Computed values

rearranged form of fluorinated wurtzite ZnO(10-10), with F, recoil ejection of F from the surface, kick along the outward normal to the F atom, which has 3 F-Zn bonds to the surface and lies 1.93 Å below the highest atom, 1.34 nm² cell at 0 K, one trajectory after a recoil of 7.238 eV by r2SCAN molecular dynamics -> height gained by the fluorine atom after 64.09 fs 3.54 angstrom, height gained by the fluorine atom after 81.53 fs 4.06 angstrom